Formula; Symmetry; System; Theory; Remark; Indium-115 quadrupole coupling constant eQV_zz/h [MHz]; Voronoi spin population of the atom [electrons]
bixbyite In2O3; Ia-3; Zr on In's site next to interstitial F, charge +1, spin 1/2, on the In site with 6 O at a mean 2.19 Å, about C1 symmetry, nucleus: In with 6 O at 2.11 to 2.22 Å, 4.67 Å from the atom with the most spin; DD-PBE0 on HSE06 geometries; a lower, rearranged state exists; -105; 0.000